formula; space group; case; method; remark; result
NiPtGeSi; Pmc2₁, no. 26; -; PBE; -; "DOS(EF) 0.268 states/eV per atom; G_Hill 68.70 GPa; E_VRH 179.6 GPa"
α-MoSi2; I4/mmm; (110) surface, 13.5 Å film; vdW-DF-C09; -; DOS(EF) 0.320 states/eV per atom
fcc elemental iron; -; (001) surface plane, d_slab = 14.0 Å; PBEsol; not the ground state; "DOS(EF) 1.281 states/eV per atom; spin polarisation near the Fermi level -8.93 %; maximum local spin moment 2.737 μ_B"
AlGaMn₂; Pmmm, no. 47; (110) surface plane, d_slab = 8.7 Å; r2SCAN; -; "DOS(EF) 0.460 states/eV per atom; maximum local spin moment 3.565 μ_B"
γ-CuTi; -; (001) surface plane, d_slab = 5.8 Å; PBEsol; -; DOS(EF) 2.626 states/eV per atom
CrTiSe₂; P3̄m1, no. 164; (112̄0) surface plane, d_slab = 7.1 Å; PBEsol; -; "DOS(EF) 0.530 states/eV per atom; spin polarisation near the Fermi level -16.39 %; maximum local spin moment 3.313 μ_B"
InP; P4/nmm; -; LDA (VWN); doubtful; DOS(EF) 0.256 states/eV per atom
WGeSi; I4mm, no. 107; (110) surface plane, d_slab = 13.9 Å; r2SCAN+D3(BJ)-ATM; -; DOS(EF) 0.534 states/eV per atom
CaZrSi2; -; (010) film, about 8 Å thick (on the ordered crystal's own axes); LDA; -; DOS(EF) 0.874 states/eV per atom
NiCoB₂; Pmn2₁, no. 31; -; LDA; -; DOS(EF) 0.441 states/eV per atom
ReW₂; Fmmm, no. 69; (001) surface plane, d_slab = 19.8 Å; LDA; -; DOS(EF) 0.846 states/eV per atom
InCa₂N; Cmcm, no. 63; -; PBE; doubtful; DOS(EF) 0.274 states/eV per atom
NbSSe; P6₃mc, no. 186; -; PBE+rVV10L; -; DOS(EF) 0.991 states/eV per atom
VWNb₂O₈; Cmm2, no. 35; (010) surface plane, d_slab = 6.8 Å; PBEsol; "not the ground state; doubtful"; DOS(EF) 0.389 states/eV per atom
CdSiS₃; P3m1, no. 156; 2D form, 1L nanosheet; r2SCAN+D3(BJ); -; DOS(EF) 0.311 states/eV per atom
TaMoSe4; Cm; sheet, 1 layer; MS2; -; DOS(EF) 0.518 states/eV per atom